| crystal | symmetry | case | method | remark | specific surface energy [J/m^2] |
|---|---|---|---|---|---|
| Be10Ge3Te16(1 1 0) surface | P-43n, cubic | - | r2SCAN+rVV10 | - | 0.57 |
| Ti9Pt2C8(0001) surface | R-3m, rhombohedral | - | r2SCAN | - | 1.03 |
| RaNbO3(2 1 1) surface | Pm-3m, cubic | - | r2SCAN+rVV10 | - | 1.59 |
| BeZrTe(0001) surface | P-3m1, trigonal | - | r2SCAN+rVV10 | - | 0.31 |
| TaW2Mo2(10-11) surface | R-3m, rhombohedral | - | r2SCAN | - | 3.67 |
| Ba2Pt(1 0 1) surface | Pnma, orthorhombic | - | r2SCAN | - | 0.31 |
| SnGe4Si(2 1 0) surface | P42/n, tetragonal | - | r2SCAN+rVV10 | - | 0.97 |
| Co3GeSi2(30-31) surface | P6/mmm, hexagonal | spin polarisation off | r2SCAN | - | 2.09 |
| Ga16As15I(10-10) surface | P3m1, trigonal | - | r2SCAN | may be polar | 0.48 |
| LiMo3O2N2 | P21/m | (101) surface | r2SCAN | perhaps lowered by a distortion | 2.22 |
| B2 RuGa(2 2 1) surface | - | - | r2SCAN | - | 2.15 |
| CaY2O4 | Fd-3m | (100) surface | r2SCAN | may be polar | 1.60 |
| Ac2NTe | P4/nmm | (001) surface | PBEsol | - | 0.36 |
| Ac2Th | I4/mmm | (001) surface | r2SCAN+rVV10 | - | 0.67 |
| GdBi6Ge5SbTe14(0 1 0) surface | Cm, monoclinic | - | r2SCAN+rVV10 | - | 0.48 |
| MnAg3In2 | Pm | (010) surface | PBEsol | - | 0.78 |
| La5Si3O13 | P63/m | (0001) surface | r2SCAN | - | 0.75 |
| Ag2MgSiSe4 | I-4 | (101) surface | r2SCAN+rVV10 | - | 0.49 |
| Sr3Sc4O9 | R3 | (10-17) surface | r2SCAN | - | 1.21 |
| ScTaMnCo3(20-25) surface | R3m, rhombohedral | - | r2SCAN | - | 2.39 |
| TeSe3 | P3121 | (21-30) surface | r2SCAN+rVV10 | - | 0.22 |
| AcCoSi3(1 1 1) surface | I4mm, tetragonal | spin polarisation off | r2SCAN | - | 1.21 |
| ZrTiBi(1 1 6) surface | I4/mmm, tetragonal | - | r2SCAN+rVV10 | - | 1.40 |
| Sc2Fe3Co(0 0 1) surface | Cmcm, orthorhombic | - | r2SCAN | - | 2.18 |